CuNiF4 (space group Cmmm), +3% uniaxial strain along [100]; WC; net magnetic moment μ 0.41 μB/atom
ordered GeS₀.₅Se₀.₅ (space group Amm2); r2SCAN (remark: doubtful: it includes the strain energy of another functional's geometry); ΔHf -0.15 eV/atom
alpha-WO₃ (space group P4/nmm), -3% biaxial strain parallel to (001), zero out-of-plane strain; PBEsol; mean nearest-neighbor separation 1.806 Å; minimum first-shell coordination distance d_min of O 1.754 Å; maximum first-shell bond length around oxygen 1.858 Å
GeBi₂Se₂Te₂ (space group R3m); rVV10; lowest zone-center optical phonon frequency (negative if imaginary) 31.51 1/cm